When Ca2NbO4 (I4/mmm) is calculated with MACE-MPA-0 (machine-learned potential), the energy of formation is -2.87 eV per atom.
We ran LDA on Pb5Bi2OSe (P4/mmm, No. 123) (remark: doubtful: it includes the strain energy of another functional's geometry) and found that its energy of formation is -0.25 eV per atom.
We ran r2SCAN on Mg7S5SeTe (R3m) and found that its energy of formation is -1.51 eV per atom.
When Ta3MoN2 (P-3m1) (P-3m1 order with 25% unlike pairs) is calculated with HSE06 (remark: doubtful: it includes the strain energy of another functional's geometry), the energy of formation is -0.67 eV per atom.
We ran r2SCAN on Pt3AgCu4In4 (P3m1, No. 156) (remark: doubtful: it includes the strain energy of another functional's geometry) and found that its energy of formation is -0.16 eV per atom.
When La2RuFeSi4 (Amm2, No. 38) is calculated with AM05 (remark: doubtful: it includes the strain energy of another functional's geometry), the energy of formation is -0.76 eV per atom.
We ran OFR2 on CrSi (chromium monosilicide) (Pm-3m, No. 221) and found that its energy of formation is 0.00 eV per atom. When CrSi (P213) is measured, the formation enthalpy is -15 kcal/mol (298 K).
When Sc8AsP5Te2 (Immm, No. 71) is calculated with r2SCAN+SOC (remark: doubtful: it includes the strain energy of another functional's geometry), the energy of formation is -1.60 eV per atom.
We ran LDA on AgAlGeSe4 (I-4) and found that its energy of formation is -0.42 eV per atom.
We ran PET-MAD-S 1.6 (machine-learned potential) on CuTi4Al5 (P4/mmm, No. 123) and found that its energy of formation is -0.42 eV per atom.
We ran PET-OMAD-S (machine-learned potential) on In2GaBP4 (I-42m, No. 121) and found that its energy of formation is -0.16 eV per atom.
We ran LDA on Nb2RhCu3Al2 (P3m1, No. 156) (remark: doubtful: it includes the strain energy of another functional's geometry) and found that its energy of formation is -0.24 eV per atom.
When Pt3TeSe5 (R3, No. 146) is calculated with r2SCAN-L (remark: doubtful: it includes the strain energy of another functional's geometry), the energy of formation is -0.38 eV per atom.
When Sn2Hg6Se6TeS (Imm2) is calculated with optPBE-vdW (remark: doubtful: it includes the strain energy of another functional's geometry), the energy of formation is -0.13 eV per atom.
When In2SbAsS6Se2 (P1, No. 1) is calculated with r2SCAN, the energy of formation is -0.33 eV per atom.
We ran PET-OMat-S (machine-learned potential) on Ti3Al3CN5 (P3m1, No. 156) and found that its energy of formation is -1.29 eV per atom.
When GaAl6BN8 (P3m1, No. 156) is calculated with r2SCAN, the energy of formation is -1.33 eV per atom.
We ran r2SCAN on NaBBr4 (Cmcm, No. 63) and found that its energy of formation is -1.08 eV per atom.
We ran MACE-MPA-0 (machine-learned potential) on SnTa2S2Se4 (P3m1, No. 156) (remark: doubtful: it includes the strain energy of another functional's geometry) and found that its energy of formation is -0.56 eV per atom.
We ran r2SCAN on Li2ScInS4 (P2221, No. 17) and found that its energy of formation is -1.49 eV per atom.
We ran LDA on MoMnFeGa (P-43m, No. 215) (remark: doubtful: it includes the strain energy of another functional's geometry) and found that its energy of formation is -0.18 eV per atom.
We ran vdW-DF on Li3WO3H3 (R3, No. 146) and found that its energy of formation is -1.49 eV per atom.
We ran rev-vdW-DF2 on MnIr3O8 (R-3m, No. 166) and found that its energy of formation is -0.91 eV per atom.
We ran PBEsol on FePbTeO6 (P-31m, No. 162) and found that its energy of formation is -1.12 eV per atom.